{"formula": "amorphous In-Zn oxide (In:Zn = 2:1)", "case": "In atom (bonded to 5 O; to 6 O without the defect; 2.23 Å from the defect) at an O vacancy (charge +2; the missing O was bonded to 3 In; nearest metals In at 1.9 Å, In at 2.2 Å, In at 2.5 Å, In at 3.0 Å and In at 3.2 Å)", "xc": "r2SCAN", "remark": "such values missed their lab check, which had only other elements; a learned potential made the glass", "¹¹⁵In NQCC (C_Q) [MHz]": 273, "asymmetry ηQ of the quadrupole coupling tensor": 0.78}
{"formula": "amorphous In-Ga-Zn oxide (In:Ga:Zn = 3:1:1)", "case": "In atom (bonded to 5 O; 3.19 Å from the defect) at an O vacancy (charge +2; the missing O was bonded to 2 In and 1 Ga; nearest metals Ga at 2.1 Å, In at 2.2 Å, In at 2.3 Å, In at 3.2 Å and Zn at 3.3 Å)", "xc": "r2SCAN", "remark": "such values missed their lab check, which had only other elements; a learned potential made the glass; includes a lasting rearrangement of the glass", "¹¹⁵In NQCC (C_Q) [MHz]": 155, "asymmetry ηQ of the quadrupole coupling tensor": 0.81}